1. ordered PbS0.2Se0.8 in Immm: PET-MAD-S 1.6 (machine-learned potential) frequency of the lowest Γ-point optical mode (negative values denote imaginary frequencies) -45.81 cm^-1